First-principles data

## O-vacancy defect near the interface of an amorphous ZrO<sub>2</sub> film on amorphous Al<sub>2</sub>O<sub>3</sub>, 1.8 Å into the amorphous ZrO2 from interface 1, total charge +1, reaction: H in the O vacancy → the vacancy + H on a nearby anion
HISS results
remark: one path at one site in one model; an end point may not be fully relaxed; the path dips below its start; not checked against measurements
forward barrier: 3.38 eV

## P_Si substitutional defect at the Σ5 (210)[001] symmetric tilt GB in NiSi<sub>2</sub> (fluorite), substituting on the most compressed Si site, one solute atom per 1.30 nm²
r2SCAN results
remark: not checked against measurements
segregation energy from a substitutional site in bulk NiSi2 (negative if bound): -0.03 eV

## gaseous ethanethiol (EtSH), S atom (bonded to H and C), isolated molecule
PBEsol ΔSCF on r2SCAN+rVV10 geometries results
core-level S 2p3/2 binding energy (from the vacuum level, calibrated to one measured line): 169.22 eV
core-level S 2p3/2 binding-energy shift (relative to S bonded to 2 H in gaseous H2S): -0.98 eV

## gaseous Ag(C2H4)⁻, in loosely held pieces, anion of: (ethylene)silver
ωB97M-V//ωB97X-D3(BJ) results
ground-state spin multiplicity: 1

## gaseous P(OH)2⁻, triplet, in loosely held pieces, anion of: dihydroxophosphorus
ωB97X-D3(BJ) results
remark: a ground state's spin is unsure
shortest P-O distance: 1.544 Å

## reaction Ru(MeCp)2* → Ru(cyclo[C(CH2)CHCHCHCH])(MeCp)* + H* on Ru(0001)
rev-vdW-DF2 results
remark: this method puts whole depositions too far uphill
reaction energy (each species adsorbed separately): -1.96 eV

## SiH4 adsorbed on Si-terminated tetragonal MoSi2(112) precovered with 7.3 O per nm², 1.24 nm² cell
rev-vdW-DF2 results
remark: this method missed its lab check on clean surfaces; the surface itself rearranges; the layer rearranges into a lower form than its reference; the layer has a lower arrangement that the search missed; may include a further rebuilding of the surface
adsorption energy (negative if bound): -0.30 eV
change in adsorption energy from the clean surface (positive if weaker): -0.08 eV

## glassy Ga<sub>2</sub>O<sub>3</sub>, Ga atom (bonded to 6 O; to 5 O without the defect; 1.68 Å from the defect) at an O vacancy (charge +2; the missing O was bonded to 3 Ga; nearest metals Ga at 1.7 Å, Ga at 2.0 Å, Ga at 2.0 Å, Ga at 3.0 Å and Ga at 3.5 Å)
r2SCAN results
remark: not checked against measurements; a learned potential made the glass; includes a lasting rearrangement of the glass; without the cell's charged background, about 0.2 eV higher per unit of positive charge; with the core hole its sign may differ
initial-state Ga 1s binding-energy shift (relative to its element's mean in the defect-free film): 0.00 eV
initial-state Ga 1s binding-energy shift (relative to the same atom without the defect): 0.00 eV

## process MoO2(NH2)Br2(a) → MoO2(HBr)(NH)Br(a) on a β-Mo2N(001) slab terminated by Mo/N
RPBE//rev-vdW-DF2 results
remark: this method puts whole depositions too far uphill
reaction energy (each species adsorbed separately): 1.54 eV

## gas-phase dissociative ionization e⁻ + MoOCl(OiPr) → MoOCl⁺ + OiPr + 2 e⁻
PBE0-D3(BJ)//ωB97X-D3(BJ) results
remark: not checked against measurements
thermochemical threshold energy at 0 K: 12.42 eV

## polar orthorhombic (Pca21) Hf<sub>0.5</sub>Zr<sub>0.5</sub>O<sub>2</sub> with N on 6.25% of the anion sites and compensating vacancies on 3.12% of the O sites, stress-free, one quasi-random Hf16Zr16O58N4 cell, lowest unconstrained path found for polarization reversal in 32 formula units
r2SCAN results
remark: not checked against measurements
switching barrier: 39.3 meV per formula unit

## hexagonal tungsten monocarbide (WC) [#187], randomly distributed H_C substitutional defects, 5.9 per 100 lattice sites, or 12% of the C sites
PBEsol results
shortest distance from H to the nearest H: 1.86 Å
shortest distance from H to the nearest C: 2.34 Å
shortest distance from H to the nearest W: 1.84 Å
shortest distance from C to the nearest C: 2.79 Å
shortest distance from C to the nearest W: 2.13 Å
shortest distance from W to the nearest W: 2.65 Å

## amorphous In-Ga-O with In:Ga = 1:5, Ga atom (bonded to 4 O; 3.45 Å from the defect) at interstitial H (charge -1; as H on metal; nearest metals Ga at 1.6 Å, In at 2.5 Å, Ga at 3.0 Å, Ga at 3.2 Å and Ga at 3.5 Å)
HSE06 on r2SCAN geometries results
remark: such values missed their lab check; a learned potential made the glass; usually not the lowest form at this charge
quadrupole coupling C_Q of ⁷¹Ga: -12.9 MHz

## MoO<sub>2</sub>Br<sub>2</sub>* dissociation to MoOBr<sub>2</sub>* + O* on NH/Mo(110) with 7.1 NH species/nm², 1.12 nm² cell
harmonic transition-state theory on rev-vdW-DF2 results
remark: this method missed its lab check on clean surfaces' barriers; the layer rearranges into a higher form than its reference, and a lower one may exist; the layer has a lower arrangement that the search missed; the search may have missed a lower arrangement of the layer; may be too fast, as any rise to the separated fragments isn't counted
log10 of the forward rate constant in s⁻¹ (200 °C): 8.1
log10 of the forward rate constant in s⁻¹ (300 °C): 9.0
log10 of the forward rate constant in s⁻¹ (400 °C): 9.5

## chlorine substituting for aluminum at the Σ7 (321)[-111] symmetric tilt grain boundary in CsCl-type RuAl, substituting on the most compressed Al site, one solute atom per 1.00 nm²
r2SCAN results
remark: not checked against measurements
segregation energy from a substitutional site in bulk RuAl (negative if bound): -0.99 eV

## gaseous Hf(C2H5)F3
ωB97X-D3(BJ) results
dipole moment: 1.25 D

## O-vacancy defect near the interface of an amorphous Al<sub>2</sub>O<sub>3</sub> film on amorphous InGaZn<sub>4</sub>O<sub>7</sub>, 0.1 Å into the amorphous Al2O3 from interface 1, at a site bonded to 2 Al + 2 Zn, Fermi level at the VBM of amorphous InGaZn4O7, against O2 molecules
r2SCAN results
remark: one site in one model; a nearby site is lower; a lower state of another sort isn't counted; not converged with the cell's size; a lower structure may be missing; not checked against measurements
formation energy (charge +2): 1.57 eV

## breaking of the Sc-N bond in a cluster model of ScN, Sc(OH)<sub>2</sub>(H<sub>2</sub>O)-NHSc(OH)<sub>2</sub>(H<sub>2</sub>O), on reaction with HF in the aqueous phase, 3 further explicit waters, etchant at 1 mol/L, a path on which the metal first binds the new group
ωB97M-V/C-PCM//B3LYP-D4 results
remark: this method missed its lab check; the metal has fewer neighbors than in many solids, so may react far more easily than its film; the metal may hold too few waters; ωB97M-V's barriers on metals are below measured ones; forms with a further bridge, which can be much lower, were left out
Gibbs energy barrier at 25 °C (largest rise from the reactants or any minimum reached first): 85.9 kJ/mol
log10 of the Eyring rate per bond in s⁻¹ (25 °C, 1 mol/L of etchant): -2.3

## pristine α-Al<sub>2</sub>O<sub>3</sub>(0001), reaction CCTBA → CO* + C11H10Co2O5* (dissociative adsorption), 1.37 nm² cell
rev-vdW-DF2//r2SCAN+rVV10 results
remark: not checked against measurements; a more strongly bound state lies off this path
adsorption energy before reaction (negative if bound): -1.24 eV

## orthorhombic tritantalum pentanitride, Cr atom occupying a Ta lattice site, on the 8f site with 6 N neighbours at a mean 2.09 Å
HSE06 results
remark: this method missed its lab check
highest stable charge: 1 e
lowest stable charge: -2 e

## gas-phase EI fragmentation pathway IrO<sub>2</sub>(OH)<sub>2</sub> + e⁻ → [IrO<sub>2</sub>(OH)]⁺ + OH + 2e⁻
r2SCAN-D4//ωB97X-D3(BJ) results
remark: not checked against measurements
thermochemical threshold energy at 0 K: 11.94 eV

## the gas-phase reaction GeH3(NH2) → GeH2(NH2) + H
ωB97M-V//PBE0-D3(BJ) results
bond dissociation enthalpy at 298 K: 335.3 kJ/mol
Gibbs energy of reaction at 298 K and 1 bar: 301 kJ/mol
Gibbs energy of reaction at 500 K and 1 bar: 277 kJ/mol
Gibbs energy of reaction at 700 K and 1 bar: 253 kJ/mol

## gas-phase dissociative ionization e⁻ + Ta(O)H(OiPr)2 → Ta(O)H(OiPr)⁺ + OiPr + 2 e⁻
B2GP-PLYP-D3(BJ)//ωB97X-D3(BJ) results
remark: not checked against measurements
thermochemical threshold energy at 0 K: 12.73 eV

## bare AlN(10-10), P atom (bonded to 3 H, and to Al of the surface) of intact adsorbed PH3, coverage 1.08 per nm²
PBEsol ΔSCF on r2SCAN+rVV10 geometries results
remark: its lab check passed, but had no case like this
core-level P 2p3/2 binding energy (from the vacuum level of the adsorbate-free surface, calibrated to one measured line): 136.61 eV